DFT results

| formula | case | functional | remark | transition-state energy relative to the separated reactants [eV] | change in transition-state energy due to the inhibitor (inhibited − uninhibited, most favorable site on each) [eV] | adsorbed-product state energy with respect to the isolated reactants [eV] | reaction energy including product desorption, relative to the separated reactants [eV] |
|---|---|---|---|---|---|---|---|
| amorphous HfO2 with 6.7 OH per nm² | reaction O-H* + Hf(NEtMe)4 → O-Hf(NEtMe)3* + HNEtMe (Hf(NEtMe)4 = tetrakis(ethylmethylamido)hafnium) at a full inhibitor layer of ethanol (bound by EtOH + OH* → C2H5O* + H2O; 5.9 per nm²), less one molecule per cell,, 1.19 nm² cell | HSE06-D3(BJ)//r2SCAN+rVV10 | not checked against measurements; one patch of a glass that a learned potential made | 1.28 | 3.47 | 0.35 | 0.15 |